At the DFT (r2SCAN) level, hexagonal LuRu3B2 [No. 191] (+3% biaxial strain in the (0001) plane, other dimensions held) shows a density of states within about 0.2 eV of the Fermi level of 0.662 states/eV per atom, an energy relative to the unstrained cell of 37.48 meV/atom and a mean in-plane stress, positive in tension of 14.80 GPa.